First-principles data

- C2H5N3S3 (Cc, No. 9): rVV10 formation energy per atom -0.01 eV/atom
- Zr2SnS2Se4 (P3m1): PET-OMat-S (machine-learned potential) (remark: doubtful: it includes the strain energy of another functional's geometry) formation energy per atom -1.07 eV/atom
- strontium copper oxide (SrCuO2) (Cmmm, No. 65): GGA-PBEsol formation energy per atom -1.64 eV/atom
- hafnium titanium silicide (HfTi5Si4) (P4/m, No. 83): DFT-LDA (remark: doubtful: it includes the strain energy of another functional's geometry) formation energy per atom -0.81 eV/atom
- magnesium cobaltite (MgCo2O4) (Fd-3m, No. 227): r2SCAN+rVV10 (remark: doubtful: it includes the strain energy of another functional's geometry) formation energy per atom -1.92 eV/atom
- MoWIr4Cd2 intermetallic (P4/mmm, No. 123): r²SCAN formation energy per atom -0.17 eV/atom
- lead mercury sulfide (PbHg2S3) (P3m1, No. 156): MACE-MPA-0 (machine-learned potential) formation energy per atom -0.19 eV/atom
- Sr2Ca3Ir2 intermetallic (C2/m, No. 12): GGA-PBEsol formation energy per atom -0.19 eV/atom
- gallium titanium oxide (Ga2TiO5) (Cmcm, No. 63): revTPSS (remark: doubtful: it includes the strain energy of another functional's geometry) formation energy per atom -2.27 eV/atom
- Au3AgBi2In2 (Cm): MS0 (remark: doubtful: it includes the strain energy of another functional's geometry) formation energy per atom -0.05 eV/atom
- cesium zinc arsenide (CsZn4As3) (P4/mmm, No. 123): r²SCAN formation energy per atom -0.41 eV/atom
- weberite-type Gd3NbO7 (C2221, No. 20): GGA-PBEsol formation energy per atom -3.42 eV/atom